Calculated properties

1. trigonal TiNb3Mo2C3 (P3m1): r2SCAN meta-GGA density of states within about 0.4 eV of the Fermi level 0.490 states/eV per atom
2. orthorhombic FeAs2 (Pnnm), (010) slab, 17.6 Å slab: PET-OMat-S+D3(BJ) (machine-learned potential) surface energy 1.75 J/m²
3. tetragonal TiMoN (I-4m2), (100) slab, 6.4 Å slab: DFT-LDA (remark: doubtful: it includes the strain energy of another functional's geometry) surface energy 2.39 J/m²
4. tetragonal Sr2SnBiP2 (P4mm): MACE-MPA-0 (machine-learned potential) volume 30.2 Å³ per atom